DFT results

crystal & case & method & remark & result \\
\hline
otherwise H-covered Si(001)-2×1 & reaction Ge2H6(g) → GeH3* + GeH3* (dissociative adsorption) at the two atoms of one dimer (bare Si and bare Si), 2.36 nm² cell & r2SCAN+rVV10 & - & change in the pre-reaction adsorption energy on including ZPE 0.01 eV; change in the product's energy relative to the separated reactants on including ZPE 0.03 eV \\
α-cristobalite SiO$_{2}$(101) terminated by 4.9 non-geminal single silanol groups per nm² & reaction O-SiH(NMe2)2* + H → O-SiH(NMe2)* + HNMe2 (ligand's removal by a hydrogen atom; following O-H* + SiH(NMe2)3 → O-SiH(NMe2)2* + HNMe2; the grafted Si is bonded to one O of the surface), 1.63 nm² cell & r2SCAN+rVV10 & - & change in the pre-reaction adsorption energy on including ZPE 0.06 eV; change in zero-point energy from the separated reactants to the separated products 0.22 eV \\
fluorinated ($\bar{1}$11) facet of m-HfO$_{2}$ carrying 18.3 F per square nanometre & ligand transfer F* + AlCl3 → Cl* + AlFCl2, which hands Cl to a top Hf atom (originally bonded to 5 F and 3 O), 1.31 nm² cell & r2SCAN+rVV10 & the starting site has a lower form; the surface is metastable, as it has a lower form & ZPE contribution to the adsorption energy of the unreacted adsorbed state 0.04 eV \\
bare anatase TiO2(001) & etch step Br2(g) → Br and Br, at the surface (Br2 breaking its Br-Br bond), 1.28 nm² cell & r2SCAN+rVV10 & - & ZPE contribution to the adsorption energy of the unreacted adsorbed state 0.01 eV \\
clean (0001) surface of Ru & reaction WF6 → WF5* + F* (dissociative adsorption), 1.01 nm² cell & r2SCAN+rVV10 & - & change in the pre-reaction adsorption energy on including ZPE 0.00 eV; change in the product's energy relative to the separated reactants on including ZPE -0.02 eV \\
H-precovered 4H-SiC(0001) surface with bilayer steps, bare only where the reaction needs open sites & reaction SiH3Cl(g) → SiH3* + Cl* (dissociative adsorption; SiH3 goes to the C atom and Cl to the Si atom) at an atom of a step's edge and the lower terrace's nearest (bare C and bare Si), 2.62 nm² cell & r2SCAN+rVV10 & - & change in the pre-reaction adsorption energy on including ZPE 0.01 eV; change in the product's energy relative to the separated reactants on including ZPE 0.11 eV \\
bare amorphous InGaZnO4 & etch step *InF + HF(g) → *InF-F + H (on 1 O) (HF splitting its H-F bond; once the site has reacted with 1 HF), at a site with one In that starts bonded to O at 1.98, O at 2.07, O at 2.15, O at 2.56 and F at 2.09 Å, 1.16 nm² cell & r2SCAN+rVV10 & one patch of a glass that a learned potential made & ZPE(adsorbed reactant state) − ZPE(separated reactants) 0.03 eV; zero-point term in the energy of reaction, referenced to the separated reactants 0.08 eV \\
bare W(110) & reaction SiMe3(NMe2) → SiMe3* + NMe2* (dissociative adsorption), 1.13 nm² cell & r2SCAN+rVV10 & - & change in the pre-reaction adsorption energy on including ZPE -0.02 eV; change in the product's energy relative to the separated reactants on including ZPE -0.07 eV \\
clean In$_{2}$O$_{3}$(111) surface of the bixbyite phase & ligand transfer O* + BBr3 → O-BBr2* + Br*, which hands Br to a top In atom (originally bonded to 5 O), 1.78 nm² cell & r2SCAN+rVV10 & - & ZPE contribution to the adsorption energy of the unreacted adsorbed state 0.03 eV \\
bare Cu(111) & reaction InMe3 → InMe2* + Me* (dissociative adsorption), 0.88 nm² cell & r2SCAN+rVV10 & - & change in the pre-reaction adsorption energy on including ZPE 0.00 eV; change in the product's energy relative to the separated reactants on including ZPE 0.00 eV \\
Si0.5Ge0.5(100)-(2×1), with one F on each dimer atom & etch step (*Ge)2SiF2 + F2(g) → (*Ge)SiF3 + *GeF (F2 breaking the Si-Ge back bond; once the site has reacted with 1 F2), at a site where one Si atom starts bonded to F at 1.58, F at 1.59, Ge at 2.37, Ge at 2.37 Å, 1.22 nm² cell & r2SCAN+rVV10 & one random arrangement of the alloy & ZPE contribution to the adsorption energy of the unreacted adsorbed state 0.03 eV; zero-point correction to ΔE$_{r}$, infinitely separated reactants to product 0.07 eV \\
OH-terminated a-Al$_{2}$O$_{3}$, 7.2 OH/nm² & etch step *Al + *OH + HBr(g) → *Al-Br + H2O(g) (HBr turning OH into H2O), 1.11 nm² cell & r2SCAN+rVV10 & one patch of a glass that a learned potential made; the surface is metastable, as it has a lower form & ZPE contribution to the adsorption energy of the unreacted adsorbed state 0.05 eV \\
clean Si(001)-(2×1) surface & reaction SiH3CH3(g) → SiH2CH3* + H* (dissociative adsorption; SiH2CH3 goes to the Sn atom and H to the Si atom) at the two atoms of one dimer (bare Si and bare Sn), 2.36 nm² cell & r2SCAN+rVV10 & - & change in the pre-reaction adsorption energy on including ZPE 0.03 eV \\
β-Si3N4(0001) with 6.0 NH2 and 6.0 NH per nm² & etch step (*N)2(*NH)Si(NH2) + HF(g) → (*N)2(*NH)SiF + NH3(g) (HF replacing NH2, with a neighbouring group of the surface as the proton's relay), 1.50 nm² cell & r2SCAN+rVV10 & - & ZPE contribution to the adsorption energy of the unreacted adsorbed state 0.08 eV; ΔE$_{ZPE}$ for the reaction, from isolated reactants to isolated products 0.01 eV \\
hydroxylated hexagonal La$_{2}$O$_{3}$(0001) with a surface OH concentration of 10.0 × 10¹⁴ cm⁻² & reaction O-H* + MoO2Cl2 → O-MoO2Cl* + HCl (first ligand exchange), 1.20 nm² cell & r2SCAN+rVV10 & a more strongly bound state lies off this path; other bonds change too & change in the pre-reaction adsorption energy on including ZPE 0.02 eV \\
(111) CaF$_{2}$ & ligand transfer F* + BCl3 → Cl* + BFCl2, which hands Cl to a top Ca atom (originally bonded to 7 F), 1.52 nm² cell & r2SCAN+rVV10 & - & ZPE contribution to the adsorption energy of the unreacted adsorbed state 0.05 eV; ΔE$_{ZPE}$ for the reaction, from isolated reactants to isolated products 0.03 eV \\
AlAs(110) clean surface & reaction CBr4(g) → CBr3* + Br* (dissociative adsorption; CBr3 goes to the As atom and Br to the Al atom) at two bonded surface atoms (bare Al and bare As), 1.36 nm² cell & r2SCAN+rVV10 & - & change in the pre-reaction adsorption energy on including ZPE 0.00 eV; change in the product's energy relative to the separated reactants on including ZPE 0.01 eV \\
GaN(0001) surface with hydrogen adatoms & reaction SiH4(g) + H* → SiH3* + H2(g) (exchange with a surface group; the molecule's Si atom gives one of its own H atoms to the leaving group, and takes the surface's) at a surface Ga atom, H on three top atoms in four, 1.05 nm² cell & r2SCAN+rVV10 & - & change in the pre-reaction adsorption energy on including ZPE 0.03 eV; change in zero-point energy from the separated reactants to the separated products -0.09 eV \\
clean Ge(111)-2×2 adatom surface & reaction BH3(g) → BH2* + H* (dissociative adsorption; BH2 goes to the Ge rest atom and H to the Ge adatom) at an adatom and the nearest rest atom (bare Ge and bare Ge), 1.66 nm² cell & r2SCAN+rVV10 & - & change in the pre-reaction adsorption energy on including ZPE 0.07 eV \\
bare rutile SnO2(110) & reaction HfCl4 → HfCl3* + Cl* (dissociative adsorption), 1.29 nm² cell & r2SCAN+rVV10 & sensitive to the slab's thickness & change in the pre-reaction adsorption energy on including ZPE 0.04 eV; change in the product's energy relative to the separated reactants on including ZPE 0.04 eV \\
5-coordinate surface site on α-AlF$_{3}$(01$\bar{1}$2) & ligand transfer F* + Al(CH3)3 → CH3* + AlF(CH3)2, which hands CH3 to a top Al atom (originally bonded to 5 F), 1.92 nm² cell & r2SCAN+rVV10 & - & ZPE contribution to the adsorption energy of the unreacted adsorbed state 0.07 eV; ΔE$_{ZPE}$ for the reaction, from isolated reactants to isolated products 0.01 eV \\
bare C54-TiSi2(001) & etch step CH3Cl(g) → CH3 (on 1 Ti) + Cl (on 1 Ti) (CH3Cl breaking its C-Cl bond), 1.57 nm² cell & r2SCAN+rVV10 & the surface is metastable, as it has a lower form & ZPE contribution to the adsorption energy of the unreacted adsorbed state 0.03 eV; zero-point correction to ΔE$_{r}$, infinitely separated reactants to product -0.08 eV \\
H-covered Si(001)-2×1 with rebonded SB steps & reaction Cl(g) + H* → HCl(g) (abstraction by a radical) at a surface Si atom that is rebonded to a step, 4.73 nm² cell & r2SCAN+rVV10 & an electron probably moves on adsorption; the surface has already gained unpaired spins & change in the pre-reaction adsorption energy on including ZPE 0.02 eV \\
hydroxylated wurtzite ZnO(0001), with 5.6 bridging OH per nm² & reaction O-ZnEt* + N2O → O-Zn(OEt)* + N2 (oxidant's insertion; following O-H* + ZnEt2 → O-ZnEt* + C2H6; the grafted Zn is bonded to one O and one OH of the surface), 1.08 nm² cell & r2SCAN+rVV10 & the polar slab has an unscreened field & change in the pre-reaction adsorption energy on including ZPE 0.03 eV; change in zero-point energy from the separated reactants to the separated products 0.00 eV \\
(010) YF$_{3}$ & ligand transfer F* + BCl3 → Cl* + BFCl2, which hands Cl to a top Y atom (originally bonded to 8 F), 1.66 nm² cell & r2SCAN+rVV10 & - & ZPE contribution to the adsorption energy of the unreacted adsorbed state 0.04 eV; ΔE$_{ZPE}$ for the reaction, from isolated reactants to isolated products 0.02 eV \\
AlN(10$\bar{1}$0) clean surface & reaction Ga(C2H5)3(g) → Ga(C2H5)2* + C2H5* (dissociative adsorption; Ga(C2H5)2 goes to the N atom and C2H5 to the Al atom) at two bonded surface atoms (bare Al and bare N), 1.23 nm² cell & r2SCAN+rVV10 & - & change in the pre-reaction adsorption energy on including ZPE 0.04 eV; change in the product's energy relative to the separated reactants on including ZPE 0.00 eV \\